Computed values

ZrAu2 (space group I4/mmm) / r2SCAN / E<sub>f</sub> -0.6 eV/atom
tetragonal As<sub>2</sub>CsIr<sub>2</sub> (space group I4/mmm) / r2SCAN / E<sub>f</sub> -0.6 eV/atom
triclinic C<sub>26</sub>H<sub>22</sub>O<sub>10</sub> (space group P-1) / r2SCAN+rVV10 / E<sub>f</sub> -0.4 eV/atom
CaYRh2 (space group P4/mmm) / r2SCAN / E<sub>f</sub> -0.6 eV/atom
Fr2LiMoI6 (space group Fm-3m) / r2SCAN+U+rVV10 / E<sub>f</sub> -1.2 eV/atom
monoclinic AuPtSe<sub>2</sub>Y<sub>4</sub> (space group P2/m) / r2SCAN+rVV10 / E<sub>f</sub> -1.5 eV/atom
orthorhombic BC<sub>2</sub>Nb<sub>4</sub> (space group Cmcm) / r2SCAN / E<sub>f</sub> -0.7 eV/atom
orthorhombic AtBr<sub>3</sub>Fr<sub>4</sub> (space group Cmmm) / r2SCAN+rVV10 / E<sub>f</sub> -1.8 eV/atom